PET-OMat-S (machine-learned potential) gives a (10-10)-oriented hexagonal Ti₅Ru surface (#194) (d_slab = 4.7 Å) a surface energy of 1.46 J m⁻².

PET-OMAD-S (machine-learned potential) predicts that a (001)-oriented orthorhombic SrCuS₂ surface (#63) (d_slab = 6.8 Å) has a surface energy of 0.67 J m⁻².